GGA-PBE run on RbAg2Cu2Se2S in Cmcm finished: ρ = 5.25 g/cm³, E_hull (compound itself excluded from the hull) = 81 meV/atom, E_coh = 2.96 eV/atom, DOS(E_F) = 0.30 per eV per atom
r2SCAN+rVV10 run on K2ZnSn in Cmcm finished: ρ = 3.15 g/cm³, E_coh = 1.99 eV/atom
r2SCAN+D4 run on ScTeI in P21/m finished: ρ = 4.89 g/cm³, E_hull (compound itself excluded from the hull) = 23 meV/atom
r2SCAN+rVV10 run on KMnOBr2 in P4/mbm finished: ρ = 4.18 g/cm³, E_hull (compound itself excluded from the hull) = 208 meV/atom, E_coh = 3.62 eV/atom
r2SCAN+rVV10 run on BaHg in Pm-3m finished: ρ = 8.03 g/cm³, E_hull (compound itself excluded from the hull) = -52 meV/atom, E_coh = 2.09 eV/atom, DOS(E_F) = 0.67 per eV per atom
r2SCAN+U run on La2ZnCoO6 in R-3 finished: ρ = 7.13 g/cm³, E_hull (compound itself excluded from the hull) = -4 meV/atom
r²SCAN run on LiSi8 in P-43m finished: ρ = 2.32 g/cm³, E_hull (compound itself excluded from the hull) = 113 meV/atom, E_coh = 4.26 eV/atom, DOS(E_F) = 0.28 per eV per atom
r²SCAN run on Ti9Rh7 in Cm finished: ρ = 7.82 g/cm³, E_coh = 5.73 eV/atom, DOS(E_F) = 0.473 per eV per atom
r2SCAN+rVV10 run on BeThN2 in I-42d finished: ρ = 9.39 g/cm³, E_hull (compound itself excluded from the hull) = 442 meV/atom, E_coh = 6.17 eV/atom; vs experiment: BeThN2 (hexagonal): density 9.464 g/cm³ (X-ray density)
r2SCAN+D4 run on tetradymite-type Sb2Te2Se in R-3m finished: ρ = 6.13 g/cm³, E_hull (compound itself excluded from the hull) = -10 meV/atom
r²SCAN run on MgBe2Cl6 in C2/c finished: ρ = 2.26 g/cm³, E_hull (compound itself excluded from the hull) = 47 meV/atom, E_coh = 3.67 eV/atom
r²SCAN run on VZnB in Cmcm finished: ρ = 6.52 g/cm³, E_hull (compound itself excluded from the hull) = 190 meV/atom, E_coh = 4.53 eV/atom, DOS(E_F) = 0.54 per eV per atom
r2SCAN+rVV10 run on Na3PO4 in Pnma finished: ρ = 2.52 g/cm³, E_hull (compound itself excluded from the hull) = 24 meV/atom, E_coh = 4.67 eV/atom; vs experiment: Na3PO4 (P-421c): cohesive energy 3550.7 kJ/mol (298 K)
r²SCAN run on CaLa3Ni2N2 in Amm2 finished: ρ = 6.22 g/cm³, E_coh = 4.92 eV/atom, DOS(E_F) = 0.463 per eV per atom
optB86b-vdW run on cubic GeTe finished: ρ = 6.25 g/cm³, E_hull (compound itself excluded from the hull) = 14 meV/atom; vs experiment: density 6.14 g/cm³ (halite)
r²SCAN run on cristobalite-type BPO4 finished: ρ = 2.79 g/cm³, E_hull (compound itself excluded from the hull) = -185 meV/atom, E_coh = 5.97 eV/atom; vs experiment: density 2.81 g/cm³